Calculated properties

r2SCAN+rVV10 gives an isolated HfO2(011) slab of 5 cation layers cleaved from the bulk polar orthorhombic Pmn21 phase (indexed using lattice parameters 3.4, 5.1 and 3.8 Å, applied biaxial strain of +1.5%, nothing adsorbed) (remark: the same calculation in HSE06 missed its lab check; the k-mesh can miss a band edge) an ionisation energy (from the bulk band edge, polarization's positive face) of 7.64 eV and an ionisation energy (from the bulk band edge, polarization's negative face) of 7.64 eV.
HSE06 on r2SCAN+rVV10 geometries predicts that a freestanding (100)-oriented ZrO2 thin film 6 cation layers thick, cut from the ferroelectric orthorhombic Pca2_1 phase (polar axis: c, surface substitution: O by NH, 2 per face, cell area: 26 Å²) (remark: not checked against measurements; sensitive to the arrangement of H; the k-mesh can miss a band edge) has an ionisation energy (mean of both faces) of 6.02 eV, an electron affinity (mean of both faces) of 1.80 eV and a calculated band gap (counting any surface states) of 4.21 eV.